First-principles data

## BiGa3Pt4Sr2 (C222, #21), Bi(Ga)⁰ (5-fold site), 30-atom cell
HSE results
density of states N(E) averaged over approximately E_F ± 0.4 eV: 0.344 states/eV per atom

## Zn3Zr (P6_3/mmc, #194), Nb(Zr), 1 in 6
HSE results
density of states N(E) averaged over approximately E_F ± 0.4 eV: 0.317 states/eV per atom

## W6IrAl (Pm-3), Sn substituting for Al, 1 in 4
r²SCAN results
density of states N(E) averaged over approximately E_F ± 0.4 eV: 0.698 states/eV per atom

## Co2Pt (P-3m1, #164), Cu(Pt), 11.1% Cu
DFT-LDA results
density of states N(E) averaged over approximately E_F ± 0.4 eV: 1.059 states/eV per atom
spin polarisation near the Fermi level: -48.82 %
total spin magnetic moment of the cell: 32.48 Bohr magnetons
maximum site-projected spin moment: 1.734 Bohr magnetons